First-principles data

| Crystal | System | Theory | Remark | Mixing energy relative to isostructural Nb$_{2}$SSe$_{3}$ and Nb$_{2}$STe$_{3}$ sheets [meV/atom] |
|---|---|---|---|---|
| Nb$_{4}$S$_{2}$Te$_{5}$Se | sheet | optB86b-vdW | doubtful: it includes the strain energy of another functional's geometry | -5.501 |